Computed values

HSE06 (relaxed in HSE06) + transition-state theory with r2SCAN prefactors predicts that O vacancy in a-InGaZnO4 (quench rate 3 K/ps) (simulation cell of 168 atoms, sample ID 8) (remark: a learned potential made the glass; not checked against measurements; corrected for the glass's own relaxation) has an activation energy E_a for diffusion of the defect with charge +2 between 100 and 400 °C of 1.64 eV and a base-10 logarithm of the diffusivity prefactor D_0 in cm²/s in the +2 charge state, 100–400 °C of -1.4.